In<sub>4</sub>NP<sub>2</sub>Sb (space group P-4m2, #115) (+4.5% shear, axes [001] and [100]) was studied in r²SCAN, where its strain energy equals 5.805 meV/atom and its shear stress τ equals 1.666 GPa. ordered Sn<sub>0.75</sub>Ge<sub>0.25</sub>O (space group P2<sub>1</sub>, #4) (-3% (010) biaxial strain) was studied in HSE06@PBE, where its calculated lowest direct band-gap energy E<sub>dir</sub> equals 2.107 eV. Within HSE06@PBE, ordered MoSe<sub>0.25</sub>Te<sub>1.75</sub> (space group Pm, #6) is found to have a calculated band gap of 1.09 eV. Within PBE, RbAg3O2 (space group P-3m1) is found to have an orientationally averaged effective hole mass (harmonic average) of 0.756 m_e.